First-principles data

formula; system; functional; remark; ¹⁷O NMR quadrupolar coupling parameter C_Q [MHz]
amorphous InGaZnO4 with a low mass density of 5.24 g cm⁻³; "O atom (bonded to 1 Ga and 3 Zn; to 1 Ga and 2 Zn without the defect; 3.22 Å from the defect) at an O vacancy (charge 0; the missing O was bonded to 1 In, 2 Ga and 1 Zn; nearest metals Zn at 1.7 Å, Ga at 1.8 Å, Ga at 1.9 Å, In at 2.5 Å and Zn at 3.7 Å)"; HSE06 on r2SCAN geometries; "such values missed their lab check; a learned potential made the glass; the sign means little, as η is near 1"; 1.61